Relaxed structures from a DFT study of the gas-phase oxidative addition Ru(Me-amd)2(CO) + CH3CH2I → Ru(Me-amd)2(C2H5)I(CO); Me-amd: N,N'-dimethylacetamidinate

They can include metastable forms and fragments. Learned potentials proposed many of the starting structures.

A free molecule (11 C, 23 H, 1 I, 4 N, 1 O and 1 Ru atoms, singlet), relaxed in ωB97X-D3(BJ):
41
pbc="F F F"
Ru 0.238 -0.566 -0.574
C 2.038 0.522 -1.111
H 2.126 0.464 -2.203
H 1.734 1.543 -0.856
C 3.352 0.148 -0.445
H 4.105 0.928 -0.658
H 3.247 0.068 0.646
H 3.763 -0.803 -0.816
C 1.04 1.509 1.765
H 1.076 1.536 2.866
H 1.957 1.989 1.389
H 0.176 2.11 1.43
N 0.94 0.16 1.272
C 0.437 -0.86 1.952
C 0.272 -0.924 3.445
H -0.665 -0.428 3.746
H 1.106 -0.42 3.951
H 0.23 -1.965 3.789
N 0.078 -1.785 1.087
C -0.508 -3.073 1.355
H -1.609 -3.039 1.298
H -0.215 -3.449 2.348
H -0.169 -3.797 0.599
C -0.281 1.038 -3.383
H 0.78 1.013 -3.672
H -0.691 1.999 -3.734
H -0.797 0.218 -3.913
N -0.397 0.903 -1.953
C -1.497 1.179 -1.273
C -2.702 1.874 -1.834
H -3.32 1.132 -2.366
H -2.41 2.654 -2.55
H -3.31 2.329 -1.042
N -1.392 0.659 -0.06
C -2.473 0.486 0.871
H -3.195 1.319 0.834
H -2.075 0.445 1.897
H -3.022 -0.455 0.682
C 1.429 -1.876 -1.226
O 2.111 -2.714 -1.592
I -1.508 -2.072 -1.962

The reactants' complex (11 C, 23 H, 1 I, 4 N, 1 O and 1 Ru atoms, singlet), relaxed in ωB97X-D3(BJ):
41
pbc="F F F"
Ru 0.323 -0.916 -0.812
C -0.07 1.526 1.472
H -0.833 1.163 2.189
H 0.595 2.217 2.024
H -0.602 2.121 0.715
N 0.645 0.462 0.815
C 1.343 -0.45 1.498
C 1.728 -0.28 2.944
H 2.154 0.72 3.113
H 2.453 -1.033 3.274
H 0.83 -0.366 3.578
N 1.581 -1.503 0.745
C 2.324 -2.682 1.088
H 2.905 -2.573 2.019
H 3.034 -2.926 0.278
H 1.653 -3.552 1.205
C -1.752 0.905 -2.731
H -2.572 0.484 -3.341
H -0.891 1.049 -3.401
H -2.069 1.907 -2.383
N -1.359 0.031 -1.656
C -2.159 -0.412 -0.704
C -3.583 0.021 -0.482
H -3.627 0.773 0.324
H -4.211 -0.83 -0.184
H -4.006 0.469 -1.391
N -1.503 -1.278 0.059
C -1.908 -1.752 1.351
H -1.474 -2.749 1.529
H -3.004 -1.842 1.438
H -1.559 -1.092 2.169
C 0.232 -2.399 -1.886
O 0.168 -3.365 -2.518
C 1.285 2.798 -1.681
H 0.383 2.27 -1.34
H 1.211 2.947 -2.769
H 1.315 3.789 -1.196
C 2.525 2.008 -1.311
H 2.613 1.86 -0.229
H 3.451 2.442 -1.71
I 2.431 0.037 -2.102
